First-principles data

When the (0001) facet of β-Si3N4 (space group P63/m) (t_film = 7.3 Å) is calculated with HSE06@PBE, the IP is 6.63 eV.

We ran GGA-PBEsol on the (010) surface of MgZn2S3 (space group Cc) (11.5 Å film) and found that its IP is 5.92 eV.

We ran HSE06@PBE on the (11-20) surface of NaInS2 (space group R-3m) (3.8 Å film) and found that its IP is 6.50 eV.

When the (010) surface of PtPdSe4 (space group P21/c) (8.9 Å film) is calculated with GGA-PBEsol, the IP is 4.76 eV.

When a film, in (100) orientation, of Ga2Al2P3Cl3 (with a thickness of about 10 Å, orientation given in the ordered crystal's own axes) is calculated with LDA, the IP is 5.68 eV.

We ran LDA on a two-dimensional (2D) nanosheet of ordered W0.5Mo0.5Se2 (space group Pmma) (layer number N = 1) and found that its IP is 5.46 eV.

When the (11-20) facet of NaNCO (space group R3m) (t_film = 6.9 Å) is calculated with GGA-PBE, the IP is 6.17 eV.

When the (010) facet of ordered AlP0.5As0.5 (space group Cm) (t_film = 6.0 Å) is calculated with GGA-PBE, the IP is 5.46 eV.

When the (110) surface of ScB2N3 (space group C2/m) (7.6 Å film) is calculated with GGA-PBE, the IP is 4.93 eV.

We ran r²SCAN on the (001) surface of Li2TiF6 (space group P42/mnm) (18.1 Å film) and found that its IP is 8.79 eV.

We ran PBE+D3(BJ) on a two-dimensional (2D) nanosheet of Mo3SSe5 (space group Cm) (layer count 2) (remark: doubtful) and found that its IP is 4.81 eV.

We ran LDA on a two-dimensional (2D) nanosheet of Janus PtSSe (space group P3m1) (layer number N = 1) (remark: doubtful) and found that its IP is 6.49 eV.

When the (010) facet of AlGa5As6 (space group Cm) (t_film = 18.3 Å) is calculated with LDA, the IP is 5.03 eV.

When the (110) surface of zinc-blende CuCl (space group F-43m) (16.8 Å film) is calculated with GGA-PBE (remark: doubtful: the cells may differ in a second way, such as a distortion that only some of them made, so their differences needn't come from the stated change), the IP is 4.80 eV.

We ran GGA-PBEsol on the (100) facet of MgSiO3 (space group C2/m) (t_film = 12.6 Å) and found that its IP is 7.73 eV.

When the (010) facet of SnGeSi4 (space group Imm2) (d_slab = 8.0 Å, hydrogen termination) is calculated with GGA-PBEsol, the IP is 4.44 eV.

When a two-dimensional (2D) nanosheet of GeSiO3 (space group R-3) (layer number N = 1) is calculated with LDA, the IP is 6.07 eV.

When the (010) surface of Na3In2CoO6 (space group C2/m) (14.1 Å film) is calculated with LDA, the IP is 4.04 eV.

We ran GGA-PBEsol on the (010) facet of Ge4S2SeTe (space group Cm) (t_film = 4.0 Å) and found that its IP is 4.93 eV.

We ran PBE+D3(BJ) on a two-dimensional (2D) nanosheet of ZrV2O6H2 (space group P-3m1) (layer number N = 1) and found that its IP is 7.82 eV.

We ran GGA-PBEsol on a sheet of As2Se3 and found that its IP is 5.21 eV.

When the (110) surface of ScAlN2 (space group P4/mmm) (8.6 Å film) is calculated with GGA-PBEsol, the IP is 3.66 eV.

When the (110) surface of LaLuN2 (space group P4/mmm) (5.0 Å film) is calculated with GGA-PBEsol, the IP is 2.00 eV.

When the (11-20) facet of ordered Sn0.25Ge0.75 (space group P3m1) (d_slab = 10.4 Å, hydrogen termination) is calculated with GGA-PBEsol, the IP is 4.43 eV.